DFT results

Crystal	Symmetry	Case	Method	Remark	Result
YHf5In8	Cmmm	close dopant pair	HSE	doubtful: it includes the strain energy of another functional's geometry	pair association energy (negative favors association) -0.190 eV
Ti4CrGa3 (100)	I4/mmm	10.7 Å thick	AM05	-	theoretical energy gap 0.00 eV
InAl3As2Sb2 (11-20)	R3m	10.6 Å thick	HSE	-	theoretical energy gap 1.20 eV
Ta5Se2	-	V_Ta⁰ defect (next to 14 Ta) in a sheet, 28-atom host supercell	GGA-PBEsol	-	work function Φ 3.87 eV
Sr2Pd4As3 (100)	I-4m2	4.3 Å thick	r2SCAN+D3(BJ)-ATM	doubtful	near-Fermi-level density of states (DOS, window half-width ≈ 0.2 eV) 0.677 states/eV per atom
Cd3ZnS2Te2	P3m1	neutral Cd-on-Te antisite (next to 4 Cd), 32-atom cell, from the pure elements	r²SCAN	-	E_f 2.91 eV
Rb2TeBr2Cl2I2	C2/m	-	HSE	doubtful	electron effective mass 0.64 m0
TaMoCN	P-3m1	-	r²SCAN	-	lattice parameter along the a axis 2.936 Å; unit cell dimension c 11.53 Å
Fe3Co2Ni (110)	P4mm	3.5 Å thick	HSE	-	work function Φ 4.17 eV
TaPt (110)	P4/mmm	17.8 Å thick	r2SCAN+SOC	-	work function Φ 4.54 eV
AuIn2SnBi (11-20)	P3m1	6.8 Å thick	TM	-	near-Fermi-level density of states (DOS, window half-width ≈ 0.2 eV) 0.395 states/eV per atom
ZrWN2	P-6m2	-	HISS	-	near-Fermi-level density of states (DOS, window half-width ≈ 0.4 eV) 0.282 states/eV per atom
Ti6MoCo5	Cmmm	(010) surface, 6.3 Å film	SG4	doubtful: it includes the strain energy of another functional's geometry	surface energy per unit area 2.30 J/m^2
Ag2ZnSnS3Te	P1	Cl_Te defect, 1 in every 5 substituted	r²SCAN	doubtful: two programs disagree under PBEsol	M_tot per cell 0.961 μB
CdZn3S3Se (010)	Cm	7.8 Å thick	HSE	-	ionization energy 6.75 eV
TaPt2SSe5	Cm	nanosheet, 1-layer-thick film	HSE06+D3(BJ)	-	theoretical energy gap 0.00 eV